According to optB88-vdW//rev-vdW-DF2, the reaction CH3CH(CH3)OH* → CH3C(CH3)OH* + H* on Ir(111) precovered with 11.6 F per nm² (1.03 nm² cell) (remark: the same calculation in rev-vdW-DF2 missed its lab check on clean surfaces' barriers; the barrier may be too low, as DFT didn't follow the whole path; any barrier to entering the layer is left out) has a transition-state energy relative to the gas-phase reactant of -1.78 eV. According to optB88-vdW//rev-vdW-DF2, the decomposition of adsorbed Ru(acac)3 to adsorbed Ru(acac)2 and adsorbed acetylacetonate on the ruthenium (0001) surface precovered with 7.5 hydrogen atoms per square nanometer (1.59 nm² cell, acac: acetylacetonate) (remark: the same calculation in rev-vdW-DF2 missed its lab check on clean surfaces' barriers; any barrier to entering the layer is left out; DFT didn't follow the whole path) has a transition-state energy relative to the gas-phase reactant of -2.49 eV. At the r²SCAN+rVV10//rev-vdW-DF2 level, AlFI2* dissociation to AlFI* + I* on the CoAl(110) surface exposing both Al and Co (remark: the same calculation in rev-vdW-DF2 missed its lab check; the slab's lower magnetic state isn't used) shows a transition-state energy relative to the gas-phase reactant of -3.65 eV. According to RPBE//rev-vdW-DF2, SiF3N(CH3)2(a) → N(CH3)2(a) + SiF3(a) on the Si-terminated (111) surface of TiSi2 with the C54 structure (remark: the barrier may be too low, as DFT didn't follow the whole path; DFT didn't follow the whole path) has a transition-state energy relative to the gas-phase reactant of 1.16 eV.